First-principles data

Calculations on H at the Σ5 (310)[001] symmetric tilt grain boundary in bcc W (1.26 solute atoms per nm²) with DFT-PBEsol (remark: the same calculation in r2SCAN missed its lab check) yield a lowest segregation energy E_seg,min with respect to the most stable solute site in bulk W (negative if bound) of -1.08 eV.